Calculations on the N–vacancy complex (N$_{\mathrm{O}}$–Vac$_{\mathrm{Mg}}$) in magnesium oxide (charge -1, spin 1, about C2v symmetry) with PBEsol on HSE06 geometries (remark: such values missed their lab check; not corrected for spin contamination; values under 150 MHz may be the supercell's) yield a zero-field splitting D (spin-spin part only) of 31577 MHz and a size of the zero-field splitting E (spin-spin part only) of 70 MHz.